Simulation summary

Calculations on the NbIr₃/Ga₂AsSb(110) metal-semiconductor junction with r2SCAN meta-GGA yield an interface energy per unit area of 1.23 J m-2.